First-principles data

When LaAgO2 [P63/mmc] is calculated with HSE06@PBE, the theoretical bandgap is 4.19 eV.